| Compound | Space group | Case | Method | Remark | Result |
|---|---|---|---|---|---|
| amorphous Si3N4 with surface densities of 4.3 NH2 and 4.3 NH per nm² | - | reaction N-H* + Ru(EtCp)(dmpd) → N-Ru(dmpd)* + EtCpH (Ru(EtCp)(dmpd) = (2,4-dimethylpentadienyl)(ethylcyclopentadienyl)ruthenium) at a full inhibitor layer of acetic acid (bound by AcOH + NH2* → C2H3O2* + NH3; 4.3 per nm²), 1.16 nm² periodic slab, gas held at 10 Pa | transition-state theory on rev-vdW-DF2//r2SCAN+rVV10 | not checked against measurements; a spectator ligand has slipped on or left its metal; its edge-sharing tetrahedra may be unusually reactive; one patch of a glass that a learned potential made; the slab has a lower form; with estimated vibrations | log10(k/s⁻¹) from the adsorbed state at 250 °C -20.0 |
| Li2CuSn | #216 | r2SCAN-relaxed structure | r2SCAN with spin–orbit coupling | - | mean Fermi velocity v_F 10.4 ×10⁵ m/s |
| InGaZnO4 (R3m) with Al on 6.25% of the Zn sites (7.7×10²⁰ cm⁻³) | - | crystal with Ga and Zn in separate layers, periodic array of neutral dopants, at the undoped r2SCAN lattice, no spin-orbit coupling | r²SCAN | not checked against measurements | ratio of free-electron concentration to dopant concentration 1 |
| the gas-phase dissociative electron attachment e⁻ + CF3CHO → CF2CHO⁻ + F | - | parent molecule: trifluoroacetaldehyde | ωB97M-V//ωB97X-D3(BJ) | not checked against measurements | 0 K thermochemical limit for the reaction 3.15 eV |
| in-layer Ni interstitial defect in free-standing ML 1T-PtSe2 | - | - | dielectric-dependent range-separated hybrid r2SCAN | the same atoms are lower as another defect; such values missed their lab check | (0/1+) charge transition level above the VBM 0.40 eV; (0/1+) charge transition level below the CBM 2.07 eV; charge-state transition energy E(+1/0) on the absolute vacuum scale -6.04 eV |
| H2Se adsorbed on α-cristobalite SiO2(101) with 4.9 single silanols per nm² | - | coverage 0.61 per nm², intact | ωB97M-V//r2SCAN+rVV10 | the same calculation in r2SCAN+rVV10 missed its lab check | E_ad (negative values indicate attraction to the surface) -0.37 eV |
| BCl_ads → B_ads + Cl_ads on the (0001) surface of ruthenium | - | - | non-spin-polarized r2SCAN+rVV10//rev-vdW-DF2 | the same calculation in rev-vdW-DF2 missed its lab check; these minima needn't be the lowest | forward barrier height from the neighbouring reactant-side minimum to the transition state 0.536 eV; reverse E_a from the product-side minimum next to the TS 0.764 eV |
| a single C adatom on Ti(0001) | - | - | GGA-PBEsol | not checked against measurements; the adatom is metastable, as it's lower once it enters or rearranges the surface; the program warned about an electronic state | adatom binding energy relative to the free atom (negative = bound) -8.812 eV |